{"compound": "trigonal AlCNSi", "space_group": "P3m1", "method": "r²SCAN", "remark": "signs depend on the cell's orientation", "piezoelectric strain tensor component d15 [pC/N]": 2.2, "piezoelectric strain tensor component d22 [pC/N]": 0.4, "piezoelectric strain tensor component d31 [pC/N]": 1.1, "piezoelectric strain tensor component d33 [pC/N]": -2.6}
{"compound": "rhombohedral AgBi2S6Sb", "space_group": "R3", "method": "r²SCAN+rVV10 and r²SCAN", "remark": "signs depend on the cell's orientation", "piezoelectric strain tensor component d11 [pC/N]": -41.0, "piezoelectric strain tensor component d14 [pC/N]": -43.8, "piezoelectric strain tensor component d15 [pC/N]": 64.6, "piezoelectric strain tensor component d22 [pC/N]": 28.1, "piezoelectric strain tensor component d31 [pC/N]": 4.9, "piezoelectric strain tensor component d33 [pC/N]": 10.0}
{"compound": "monoclinic Ca7CuPt2O12 (calcium copper platinum oxide)", "space_group": "C2", "method": "r²SCAN and HSE06", "remark": "signs depend on the cell's orientation", "piezoelectric strain tensor component d34 [pC/N]": -3.3, "piezoelectric strain tensor component d36 [pC/N]": -0.7}
{"compound": "CaCu2GeS4", "space_group": "I-42m", "method": "r²SCAN", "remark": "signs depend on the cell's orientation", "piezoelectric strain tensor component d14 [pC/N]": -12.3, "piezoelectric strain tensor component d36 [pC/N]": -49.2}
{"compound": "Ag3VSeS3", "space_group": "R3m", "method": "r²SCAN+rVV10 and r²SCAN", "remark": "signs depend on the cell's orientation", "piezoelectric strain tensor component d15 [pC/N]": -8.7, "piezoelectric strain tensor component d22 [pC/N]": -5.7, "piezoelectric strain tensor component d31 [pC/N]": -3.7, "piezoelectric strain tensor component d33 [pC/N]": 8.4}
{"compound": "monoclinic CuGa5S8 (copper gallium sulfide)", "space_group": "C2", "method": "r²SCAN", "remark": "signs depend on the cell's orientation", "piezoelectric strain tensor component d34 [pC/N]": -1.5, "piezoelectric strain tensor component d36 [pC/N]": 0.6}
{"compound": "triclinic In2S2Se2Zn", "space_group": "P1", "method": "r²SCAN+rVV10 and r²SCAN", "remark": "signs depend on the cell's orientation", "piezoelectric strain tensor component d11 [pC/N]": -1.5, "piezoelectric strain tensor component d12 [pC/N]": 0.8, "piezoelectric strain tensor component d13 [pC/N]": 0.5, "piezoelectric strain tensor component d14 [pC/N]": 7.2, "piezoelectric strain tensor component d15 [pC/N]": -2.3, "piezoelectric strain tensor component d16 [pC/N]": 0.3}
{"compound": "hexagonal BaOTeZn", "space_group": "P63mc", "method": "r²SCAN+rVV10 and r²SCAN", "remark": "signs depend on the cell's orientation", "piezoelectric strain tensor component d15 [pC/N]": -5.7, "piezoelectric strain tensor component d31 [pC/N]": -3.1, "piezoelectric strain tensor component d33 [pC/N]": 8.0}